the (221) W3V surface in Pm-3n, no. 223 was studied in DFT-r2SCAN, where its surface energy σ equals 3.57 J m⁻².